reactant complex of the gas-phase ligand exchange Co(tmeda)Cl2 + SiH2Cl2 → CoH(tmeda)Cl + SiHCl3, quartet; tmeda: tetramethylethylenediamine; ωB97X-D3(BJ); r(Si–Cl) for the bond made in the reaction: 3.17 Å; Mayer bond order (MBO) of the Si–Cl bond created during the reaction: 0.11